Simulation summary

amorphous InGaO_x (In/Ga = 2/1), O vacancy (charge +1; the missing O was bonded to 2 In and 1 Ga; nearest metals Ga at 1.8 Å, In at 2.1 Å, In at 2.3 Å, In at 3.2 Å and Ga at 3.3 Å) by LAK on r2SCAN geometries (remark: not checked against measurements; a learned potential made the glass; the structure isn't a minimum in HSE06; it may ionize in a larger cell; this form is never the stable one in HSE06) -> In, Ga and H hyperfine-induced ESR width (SD of the full spectrum about its centre) 96.3 mT, standard deviation of the full EPR spectrum due to In, Ga and H hyperfine splittings excluding the largest-contributing nucleus 70.6 mT, participation ratio P of the spin distribution (~180-atom cell, whole cell = 1) 0.061
amorphous In-Ga-Zn oxide (In:Ga:Zn = 1:4:1), O vacancy (charge +1; the missing O was bonded to 2 Ga and 1 Zn; nearest metals Ga at 1.7 Å, Zn at 1.7 Å, Ga at 2.9 Å, Ga at 3.1 Å and Ga at 3.3 Å) by r2SCAN meta-GGA (remark: not checked against measurements; a learned potential made the glass; this form is never the stable one in HSE06) -> In, Ga and H hyperfine-induced ESR width (SD of the full spectrum about its centre) 95.9 mT, standard deviation of the full EPR spectrum due to In, Ga and H hyperfine splittings excluding the largest-contributing nucleus 8.1 mT, participation ratio P of the spin distribution (~170-atom cell, whole cell = 1) 0.033
a-InGaZnO (In:Ga:Zn = 1:2:1), O vacancy holding one H (charge 0; as H on metal; the missing O was bonded to 2 In and 1 Ga; nearest metals Ga at 2.0 Å, In at 2.1 Å, In at 2.2 Å, In at 3.2 Å and Zn at 3.3 Å) by r2SCAN meta-GGA (remark: not checked against measurements; a learned potential made the glass; it may ionize in a larger cell; this form is never the stable one in HSE06) -> In, Ga and H hyperfine-induced ESR width (SD of the full spectrum about its centre) 399.5 mT, standard deviation of the full EPR spectrum due to In, Ga and H hyperfine splittings excluding the largest-contributing nucleus 120.1 mT, participation ratio P of the spin distribution (~170-atom cell, whole cell = 1) 0.049
amorphous GaZnO_x (Ga/Zn = 1/5), O vacancy holding one H (charge 0; as H on metal; the missing O was bonded to 1 Ga and 2 Zn; nearest metals Ga at 1.8 Å, Zn at 1.9 Å, Zn at 1.9 Å, Zn at 3.2 Å and Zn at 3.3 Å) by HSE06 on r2SCAN geometries (remark: not checked against measurements; a learned potential made the glass; it may ionize in a larger cell; this form is never the stable one in HSE06) -> In, Ga and H hyperfine-induced ESR width (SD of the full spectrum about its centre) 142.8 mT, standard deviation of the full EPR spectrum due to In, Ga and H hyperfine splittings excluding the largest-contributing nucleus 2.8 mT, participation ratio P of the spin distribution (~150-atom cell, whole cell = 1) 0.026
amorphous In-Zn oxide (In:Zn = 2:1), O vacancy with one H 2.6 Å away (charge 0; as H on metal; the missing O was bonded to 3 In and 1 Zn; the metals nearest to the vacant site are In at 1.8 Å, Zn at 1.9 Å, In at 2.2 Å, In at 2.7 Å and In at 3.4 Å) by LAK on r2SCAN geometries (remark: not checked against measurements; a learned potential made the glass; the structure isn't a minimum in HSE06; it may ionize in a larger cell; this form is never the stable one in HSE06) -> In, Ga and H hyperfine-induced ESR width (SD of the full spectrum about its centre) 189.1 mT, standard deviation of the full EPR spectrum due to In, Ga and H hyperfine splittings excluding the largest-contributing nucleus 14.9 mT, participation ratio P of the spin distribution (~170-atom cell, whole cell = 1) 0.053
amorphous In-Ga oxide (In:Ga = 1:5), O vacancy holding one H (charge 0; with one electron trapped on metals) by r2SCAN meta-GGA (remark: not checked against measurements; a learned potential made the glass; such forms are almost never the stable ones; some sites may ionize in a larger cell; some sites aren't minima in HSE06; some sites have a separate and much higher structure than the next lower charge's) -> standard deviation σ of the entire electron paramagnetic resonance spectrum due to indium, gallium and hydrogen hyperfine splittings, mean of 25 sites 231.1 mT, σ of the entire EPR pattern (In, Ga and H hfs), min of 25 sites 73.3 mT, SD of the complete ESR hyperfine pattern from In, Ga and H (maximum of 25 sites) 663.5 mT, 1σ spread over 25 sites in the rms width of the full EPR spectrum due to In, Ga and H hyperfine splittings 167.7 mT
amorphous GaZnO_x (Ga/Zn = 2/1), O vacancy (charge +1) by r2SCAN meta-GGA (remark: not checked against measurements; a learned potential made the glass; such forms are almost never the stable ones; some sites may ionize in a larger cell) -> standard deviation σ of the entire electron paramagnetic resonance spectrum due to indium, gallium and hydrogen hyperfine splittings, mean of 33 sites 80.8 mT, σ of the entire EPR pattern (In, Ga and H hfs), min of 33 sites 4.7 mT, SD of the complete ESR hyperfine pattern from In, Ga and H (maximum of 33 sites) 134.1 mT, 1σ spread over 33 sites in the rms width of the full EPR spectrum due to In, Ga and H hyperfine splittings 30.3 mT
amorphous InGaO_x (In/Ga = 3/1), O vacancy with one H 3.4 Å away (charge 0; as H on metal; the missing O was bonded to 2 In and 1 Ga; the metals nearest to the vacant site are In at 2.0 Å, In at 2.1 Å, In at 3.4 Å, In at 3.5 Å and In at 3.7 Å) by LAK on r2SCAN geometries (remark: not checked against measurements; a learned potential made the glass; this form is never the stable one in HSE06) -> In, Ga and H hyperfine-induced ESR width (SD of the full spectrum about its centre) 297.9 mT, standard deviation of the full EPR spectrum due to In, Ga and H hyperfine splittings excluding the largest-contributing nucleus 147.5 mT, participation ratio P of the spin distribution (~180-atom cell, whole cell = 1) 0.039
amorphous InZnO_x (In/Zn = 1/1), O vacancy holding one H (charge 0; with one electron trapped on metals) by HSE06 on r2SCAN geometries (remark: not checked against measurements; a learned potential made the glass; such forms are almost never the stable ones; some sites may ionize in a larger cell; some sites have a separate and much higher structure than the next lower charge's) -> standard deviation σ of the entire electron paramagnetic resonance spectrum due to indium, gallium and hydrogen hyperfine splittings, mean of 6 sites 311.0 mT, σ of the entire EPR pattern (In, Ga and H hfs), min of 6 sites 5.1 mT, SD of the complete ESR hyperfine pattern from In, Ga and H (maximum of 6 sites) 769.5 mT, 1σ spread over 6 sites in the rms width of the full EPR spectrum due to In, Ga and H hyperfine splittings 252.1 mT